Within r2SCAN, a Zn atom (bonded to 4 O at 1.89 to 2.18 Å) in amorphous InGaZnO4 of low density (5.24 g/cm³) (defect-free, quenched sample 3) (remark: such values missed their lab check; a learned potential made the glass) is found to have a QCC C_Q for Zn-67 of 28.4 MHz and a quadrupolar asymmetry parameter ηQ of 0.72.
A Zn atom (bonded to 4 O; 3.47 Å from the defect) at interstitial H (charge -1; as H on metal; nearest metals Ga at 1.6 Å, Ga at 2.5 Å, Zn at 2.8 Å, Zn at 2.9 Å and Zn at 3.4 Å) in amorphous In-Ga-Zn oxide (In:Ga:Zn = 1:3:2) was studied in LAK on r²SCAN geometries (remark: such values missed their lab check; a learned potential made the glass; usually not the lowest form at this charge; includes a lasting rearrangement of the glass), where its QCC C_Q for Zn-67 equals -19.1 MHz.
Within r2SCAN, a Zn atom (bonded to 5 O at 2.02 to 2.12 Å) in amorphous In-Ga-Zn oxide (In:Ga:Zn = 5:1:6) (defect-free, quenched sample 3) (remark: such values missed their lab check; a learned potential made the glass) is found to have a QCC C_Q for Zn-67 of 11.8 MHz and a quadrupolar asymmetry parameter ηQ of 0.65.
Within LAK on r²SCAN geometries, a Zn atom (bonded to 4 O; to 3 O without the defect; 3.63 Å from the defect) at an O vacancy (charge +2; the missing O was bonded to 4 Zn; nearest metals Zn at 2.4 Å, Zn at 2.5 Å, Zn at 2.5 Å, Zn at 2.7 Å and Zn at 3.6 Å) in amorphous gallium zinc oxide with an atomic Ga:Zn ratio of 1:5 (remark: such values missed their lab check; a learned potential made the glass) is found to have a QCC C_Q for Zn-67 of 29.2 MHz.
Within HSE06 on r²SCAN geometries, a Zn atom (bonded to 4 O; 3.38 Å from the defect) at an O vacancy holding two H (charge +2; as one H on metal and a hydroxyl; the missing O was bonded to 2 In and 1 Ga; nearest metals In at 2.1 Å, In at 2.4 Å, Ga at 2.4 Å, Ga at 3.2 Å and Zn at 3.5 Å) in amorphous In-Ga-Zn oxide (In:Ga:Zn = 3:1:2) (remark: such values missed their lab check; a learned potential made the glass; the sign means little, as η is near 1) is found to have a QCC C_Q for Zn-67 of -39.8 MHz.
Within r2SCAN, a Zn atom (bonded to 5 O at 1.94 to 2.43 Å) in amorphous InGaZnO_x (In/Ga/Zn molar ratio 2/1/3) (pristine, quenched model 1) (remark: such values missed their lab check; a learned potential made the glass) is found to have a QCC C_Q for Zn-67 of -19.2 MHz and a quadrupolar asymmetry parameter ηQ of 0.56.
A Zn atom (bonded to 4 O and 1 H; to 4 O without the defect; 1.71 Å from the defect) at an O vacancy holding one H (charge -1; as H on metal; the missing O was bonded to 4 Zn; nearest metals Zn at 1.1 Å, Zn at 1.6 Å, Zn at 2.2 Å, Zn at 3.2 Å and Zn at 3.3 Å) in amorphous InGaZnO_x (In/Ga/Zn molar ratio 1/1/4) was studied in r2SCAN (remark: such values missed their lab check; a learned potential made the glass; metals trap two of the electrons, and in HSE06 such forms are almost never as stable as charge +1; includes a lasting rearrangement of the glass), where its QCC C_Q for Zn-67 equals 16.7 MHz and its quadrupolar asymmetry parameter ηQ equals 0.82.
Within r2SCAN, a Zn atom (bonded to 3 O; to 4 O without the defect; 2.89 Å from the defect) at interstitial H (charge -1; as a hydroxyl; nearest metals Ga at 2.4 Å, Zn at 2.5 Å, Zn at 2.5 Å, In at 2.6 Å and Ga at 2.8 Å) in amorphous InGaZnO_x (In/Ga/Zn molar ratio 1/2/1) (remark: such values missed their lab check; a learned potential made the glass; metals trap two of the electrons, and in HSE06 such forms are almost never as stable as charge +1) is found to have a QCC C_Q for Zn-67 of 17.8 MHz and a quadrupolar asymmetry parameter ηQ of 0.82.